Cr₄Te₃Se₅ in R3 was studied in PBEsol+DMFT, where its largest lasting moment of a d shell in the paramagnet equals 3.472 μB and its largest instantaneous moment of a d shell equals 3.685 μB.

Within PBEsol, B₄PAsSb₂ in Pmm2 (under an applied pressure of 12 GPa) is found to have a lowest optical phonon at the zone centre (negative if imaginary) of 105.6 cm⁻¹, a mean lattice thermal conductivity at 300 K of 177.2 W/(m K) and a mean lattice thermal conductivity at 300 K with a single isotope of each element of 203.9 W/(m K).

Within r2SCAN, MgPdGa in I4mm is found to have a resistivity times mean free path, ρλ (in the basal plane) of 10.75 10⁻¹⁶ Ω m² and a resistivity times mean free path, ρλ (along c) of 15.69 10⁻¹⁶ Ω m².

BaAgCl₆ in R3̄m was studied in PBEsol, where its bulk modulus equals 29 GPa.

Within TM, Ga3NSb2 in I-4m2 is found to have a density of states within about 0.2 eV of the Fermi level of 0.306 states/eV per atom.

Within rev-vdW-DF2, tetraarsenic triselenide in R3̄m (remark: without LO-TO splitting) is found to have a highest zone-center phonon of 260 cm-1.

NaBaSeF in P4/nmm (constrained to the NaBaTeF lattice) was studied in PBEsol, where its lowest optical phonon at the zone centre (negative if imaginary) equals 27.67 cm⁻¹, its mean electronic relative permittivity equals 4.136, its long-wavelength refractive index (mean over directions) equals 2.034 and its birefringence (extraordinary less ordinary index) equals -0.109.

Rb₂AgRhH₆ in P3̄m1 was studied in evGW0@r²SCAN, where its calculated band gap equals 4.56 eV.

Within PBEsol, HgP₂ in P6₃/mmc is found to have a density of states within about 0.2 eV of the Fermi level of 0.142 states/eV per atom.

In₃P₂Sb in I4̄m2 (under an applied pressure of 2 GPa) was studied in r2SCAN, where its lowest optical phonon at the zone centre (negative if imaginary) equals 43.65 cm⁻¹, its mean lattice thermal conductivity at 300 K equals 14.94 W/(m K), its lattice thermal conductivity across the c axis at 300 K equals 17.34 W/(m K) and its mean lattice thermal conductivity at 300 K with a single isotope of each element equals 15.01 W/(m K).

Sr2MgZn in P4/mmm was studied in PET-OMat-S (machine-learned potential), where its shear modulus (Hill average) equals 13.68 GPa, its Young's modulus (Hill average) equals 33.99 GPa, its elastic constant C11 equals 36.16 GPa, its elastic constant C12 equals 13.83 GPa, its elastic constant C13 equals 16.54 GPa and its elastic constant C33 equals 31.65 GPa.

Nb5Mo3 in P4/mmm (+2% biaxial strain in the (100) plane, other dimensions held) was studied in HISS, where its density of states within about 0.2 eV of the Fermi level equals 0.769 states/eV per atom, its energy relative to the unstrained cell equals 21.09 meV/atom and its mean in-plane stress, positive in tension equals 9.472 GPa.

TiTaSi₂ in P2/m was studied in LDA, where its density of states within about 0.2 eV of the Fermi level equals 0.726 states/eV per atom and its mean Fermi velocity equals 4.430 10⁵ m/s.

Within MACE-MPA-0 (machine-learned potential), SrSb₃ in C2/m (remark: without LO-TO splitting) is found to have a highest zone-center phonon of 147 cm-1.

GeSi₄ in I4̄m2 (under an applied pressure of 1 GPa) was studied in HSE06, where its change in volume equals -1.043 %.

CaAl₂Se₃S in Ccc2 was studied in PET-OMAD-S (machine-learned potential), where its transverse speed of sound in a polycrystal equals 2.340 km/s and its elastic Debye temperature equals 270.0 K.